Simulation summary

According to SOGGA, substitutional Mo on the Ta site in hexagonal TaFeGe (P63mc) (1 in 12) (remark: doubtful: it includes the strain energy of another functional's geometry) has an energy of substitution of 0.72 eV. At the optB88-vdW level, the (110) face of cubic LaYNiCu (F-43m) (4.9 Å film) shows a work function of 2.08 eV. According to DFT-HSE06, a neutral Sn vacancy in trigonal BaAlSnH (P3m1) (36-atom cell, from the pure elements) (remark: doubtful: it includes the strain energy of another functional's geometry) has an E_form of 3.09 eV. At the DFT-HSE06 level, monoclinic MgCu2SiS2TeSe (Cm) shows a bulk modulus of 56 GPa.